Formula, Symmetry, System, Theory, Remark, Ionization potential [eV], experimental value
Pb3Se2Te, "P21/m, no. 11", "(010) slab, 8.8-Å-thick slab", HSE06@PBE, -, 5.0, -
MoSeTe, R3m, "sheet, 4 layers", PBE+D3(BJ), doubtful, 3.4, -
In5P2As2Sb, "I-4m2, no. 119", "(100) slab, 8.6-Å-thick slab", DFT (LDA), -, 4.9, -
SnGe, "P63mc, no. 186", "(10-10) slab, 7.5 Å thick hydrogen-passivated film", DFT-PBEsol, -, 4.5, -
HgMg4Te5, "I-4, no. 82", "(100) slab, 15.3-Å-thick slab", DFT-r2SCAN, -, 5.8, -
GaSe (gallium monoselenide), -, atomically thin sheet, DFT-HSE06, -, 6.4, -
GaTe (gallium monotelluride), -, atomically thin sheet, DFT (LDA), -, 5.1, -
Bi2O2Se (bismuth oxyselenide), "I4/mmm, no. 139", "(101) slab, 11.1-Å-thick slab", DFT-PBEsol, -, 4.6, "Bi2O2Se (I4/mmm): ionisation energy = 5.1 eV (n-type, valence band level)"
YCN, C2/m, "(010) surface, 9.3 Å film", DFT-PBEsol, -, 2.8, -
LaAgO2, "R-3m, no. 166", "(11-20) slab, 7.6-Å-thick slab", HSE06@PBE, -, 5.3, -
HgZnSe2, "R3m, no. 160", "(11-20) slab, 8.5-Å-thick slab", DFT-PBE, -, 5.6, -
β-carborundum, -, "(110) slab, 7.8 Å thick hydrogen-passivated film", HSE06@PBE, -, 5.7, -